r2SCAN meta-GGA gives an O atom (bonded to 3 Ga and 1 Zn; 2.54 Å from the defect) at interstitial H (charge +1; as a hydroxyl; nearest metals Ga at 2.4 Å, In at 2.6 Å, Ga at 2.8 Å, Ga at 2.9 Å and Zn at 3.0 Å) in non-crystalline InGaZnO<sub>4</sub> (remark: such values missed their lab check; a learned potential made the glass; includes a lasting rearrangement of the glass) a ¹⁷O QCC (C_Q) of -1.80 MHz and a quadrupolar asymmetry parameter η<sub>Q</sub> of 0.48.